When gaseous GeCl2(SMe2)⁺ (doublet, cation of: dichloro(dimethyl sulfide)germanium) is calculated with ωB97X-D3(BJ), the Hirshfeld spin population on the dimethyl sulfide ligand is 0.14.